Calculated properties

At the ωB97M-V/C-PCM//B3LYP-D4 level, the aqueous cleavage of the Si-N bond of Si(NH2)F2-NH2 (a cluster model of silicon nitride) by HF2⁻ (3 further explicit waters, etchant at 1 mol/L, associative path) (remark: this method missed its lab check) shows a Gibbs free energy of the reactant complex relative to the separated reactants at 25 °C of 32.2 kJ mol⁻¹, a ΔG of TS1 for Si-F bond formation at 25 °C with respect to the separate reactants of 45.7 kJ mol⁻¹, a Gibbs free energy of the first intermediate (adduct) relative to the separated reactants at 25 °C of 4.9 kJ mol⁻¹, a G_rel of the 2nd TS (2 H transfers, T = 25 °C, zero at isolated reactants) of 14.3 kJ mol⁻¹, a Gibbs energy ΔG of the 2nd intermediate (addition complex) relative to the infinitely separated reactants at 25 °C of -21.7 kJ mol⁻¹ and a Gibbs free energy of TS3 (Si-F bond formation) relative to the separated reactants at 25 °C of 3.4 kJ mol⁻¹.
At the r2SCAN+rVV10 level, one adsorbed Ir atom on an Mo(211) substrate (remark: this method missed its lab check on barriers; the program warned about an electronic state; the slab's magnetism may be an artefact) shows a minimum activation energy for surface diffusion by hopping of 0.631 eV, an activation energy for surface diffusion by hopping, second-lowest-barrier direction of 1.720 eV and an exchange diffusion barrier with a surface atom of 1.394 eV.
According to r2SCAN+rVV10, a substrate-free Hf0.5Zr0.5O2 film 3 cation layers thick, cut parallel to the (112) plane of the tetragonal P42/nmc crystal (indexed with a = 3.6 Å, b = 3.6 Å, c = 5.2 Å, alternating Hf/Zr planes, unpassivated, symmetry imposed) (remark: not checked against measurements; keeps its phase only while its symmetry is held) has a cation layer 1–2 spacing (surface layer = 1, avg. of both sides) of 1.697 Å.
According to GGA-PBEsol, interstitial B solute at the symmetric tilt grain boundary of C11b MoSi2 with boundary plane (112) and tilt axis [1-10] (area per solute atom of 0.82 nm²) (remark: not checked against measurements) has a Rice-Wang change in work of separation per solute atom, solute at its most stable site on either fracture surface (negative if embrittling) of -0.54 eV.
According to scalar-relativistic r2SCAN, a pair of neutral Cl and Os atoms in vacuum (lowest-energy state found, separate α and β spatial orbitals) has a net number of unpaired spins at a separation of 0.3 Å of 1, a net number of unpaired spins at a separation of 0.35 Å of 1, a net number of unpaired spins at a separation of 0.4 Å of 1, a net number of unpaired spins at a separation of 0.45 Å of 1, a net number of unpaired spins at a separation of 0.5 Å of 1 and a net number of unpaired spins at a separation of 0.6 Å of 1.
At the a collision-limit estimate on r2SCAN-D4//PBE0-D3(BJ) level, the gas-phase reaction SBr → S + Br (remark: not checked against measurements) shows a log10 of the upper limit to the high-pressure-limit rate constant (s⁻¹) at 200 °C of -13.6, a log10 of the upper limit to the high-pressure-limit rate constant (s⁻¹) at 300 °C of -8.6 and a log10 of the upper limit to the high-pressure-limit rate constant (s⁻¹) at 400 °C of -5.1.
According to LDA on r2SCAN geometries, slip by 1/3[11-20] on (0001) in VSi2 (space group P6222) (between atomic planes 2.11 Å apart) (remark: not checked against measurements) has an unstable SFE with out-of-plane relaxation only of 2251 mJ/m².
According to r2SCAN ΔSCF, the oxygen-boron pair (O(N)–B(Si)) in sinoite (Si2N2O) (charge 0, atom: O with 2 Si at 1.64 to 1.65 Å, part of the defect) (remark: such values missed their lab check) has an O 1s XPS chemical shift relative to the defect-free host of 0.37 eV, an O 1s initial-state CLS vs. defect-free bulk of 0.36 eV and a final-state contribution to the O 1s core-level shift relative to the perfect crystal of 0.01 eV.
At the r2SCAN+rVV10 level, a slab model of the antipolar orthorhombic Pbca HfO2 (001) surface (free-standing, 8 cation layers) (indexing cell: 10.0 × 5.2 × 5.0 Å, adsorbates: none) (remark: not checked against measurements; the k-mesh can miss a band edge) shows an ionization energy averaged over both surfaces of 7.08 eV, an E_vac − E_CBM averaged over both faces of 3.05 eV and a theoretical band gap E_g (counting any surface states) of 4.03 eV.
At the ωB97M-V//ωB97X-D3(BJ) level, the gas-phase dissociation RuMe(CO)⁻ → Ru(CO) + CH3⁻ (remark: not checked against measurements; a ground state's spin is unsure) shows an energy of dissociation at 0 K of 3.36 eV.
At the r2SCAN+rVV10 level, a 3-layer stack of BN in Ab Ca Ab stacking (sites lettered from the bottom, anions in capitals) (remark: not checked against measurements) shows a layer 2 contribution to the CBM (layers counted from the bottom) of 44 % and a layer 3 contribution to the CBM (layers counted from the bottom) of 28 %.
At the HSE06 ΔSCF level, a Si atom (bonded to 1 F at 1.61 Å and 3 Si at 2.31 to 2.42 Å; bonded to the added F; 1.5 Å into the Si from the interface) at an O vacancy with added 2 F (charge 0; 0.4 Å into the amorphous SiO2 from the interface) in a stack of SiO2 on Si(001) (model 2) (remark: atoms' shifts narrowly missed their lab check; one small model of the interface; the frozen core made Si's shifts 12% too large in test molecules) shows a Si 2p binding energy shift with respect to the average in the interior of defect-free silicon of 1.13 eV.